Simulation summary

DFT (LDA) predicts that Al$_{2}$SeS in P2/m (remark: doubtful) has a directional harmonic mean hole mass ⟨1/m$_{h}$*⟩⁻¹ of 0.736 m_e.
DFT-r2SCAN predicts that BaOCl in C2/m (remark: doubtful) has a directional harmonic mean hole mass ⟨1/m$_{h}$*⟩⁻¹ of 6.418 m_e.